DFT results

formula  space group  system  method  remark  result
LaReIn5  P4/mmm  -  DFT (LDA)  -  mean atomic volume 23.3 Å³/atom
Sr6SbP5  P31m  -  PET-OMat-S (machine-learned potential)  -  ΔEf -1.01 eV atom⁻¹
Bi  Pnma  at 2 GPa  DFT-r2SCAN  doubtful  N(E) within ~0.2 eV of EF 0.368 states/eV per atom
AgBC4P4  P-43m  -  LMBJ  -  hole conductivity effective mass (directional harmonic mean) 2.646 m₀
WTi2O6  C2  -  MACE-MPA-0 (machine-learned potential)  doubtful: it relaxed to a cell whose proportions differ from the given one's by over 8%; without LO-TO splitting  highest phonon wavenumber at q = 0 (without LO–TO splitting) 779 cm-1
Mn2AlGaN  P4/mmm  -  DFT-PBEsol  -  bulk modulus 121 GPa
Co6LiZnGa4  I4/mmm  -0.5% equibiaxial strain in (100)  PBEsol+DMFT  -  maximum PM-phase persistent d-shell moment 0.209 μ_B; largest instantaneous d-electron local moment 1.376 μ_B; m*/m_band 1.530
AmO2  Fm-3m  +1.5% biaxial strain in the (001) plane  DFT-PBEsol  -  softest optical mode frequency at q = 0 (negative if unstable) 320.9 cm-1
Hf3S5Te  P3m1  +4.5% shear strain between [11-20] and [0001]  rev-vdW-DF2  -  N(E) within ~0.2 eV of EF 0.208 states/eV per atom; strain energy 1.625 meV/atom; stress in shear 0.494 GPa
IrBiS  P213  -1.2% uniaxial strain along [001]  r2SCAN+D3(BJ)+SOC  -  calculated minimum direct band gap 1.114 eV
Ga6AlInAs7Sb  Cm  -1.5% strain along [001], no Poisson relaxation  DFT-r2SCAN  -  electron band mass 0.07 m₀
VFe2  Fd-3m  -  MACE-MPA-0 (machine-learned potential)  -  vL (polycrystal) 5.709 km/s; aggregate shear-wave velocity VS 3.137 km/s; elastic Debye temperature θD 454.0 K
CCl3F3Ge  C2/m  -  DFT (LDA)  -  hole conductivity effective mass (directional harmonic mean) 2.190 m₀
Ge9Si  I-4  -  GFN1-xTB (tight binding)  -  softest optical mode frequency at q = 0 (negative if unstable) 78.49 cm-1
La2YScGa4  P4/mmm  -  mTASK  -  N(E) within ~0.2 eV of EF 0.464 states/eV per atom
Ag8Al3Ga3  Pm  Pm order with 67% unlike pairs  r2SCAN+D4+SOC  -  N(E) within ~0.4 eV of EF 0.269 states/eV per atom